Within r²SCAN+rVV10 with HSE06 band edges, a fcc Cu(111) contact on hexagonal WSe$_2$(0001) (remark: this method failed a lab check: a barrier's change between two metals on one substrate) is found to have an electron barrier height of 0.50 eV and a hole barrier height of 0.92 eV. Within r2SCAN, the Si(111)/TiSi interface, with Mo segregated at the interface is found to have a specific interfacial energy of 1.11 J/m2. Within r²SCAN+rVV10, cubic Laves phase PrMg$_2$(110) deposited on monoclinic As$_2$Se$_3$(010) is found to have a shortest distance across the interface of 2.50 Å and a dipole potential step across the interface of -1.41 eV. P63/mmc Sm(0001) on R3m GeTe(11-20) was studied in r²SCAN+rVV10 with HSE06 band edges (remark: this method failed a lab check: a barrier's change between two metals on one substrate; 4f levels left out), where its electron barrier height equals 0.35 eV.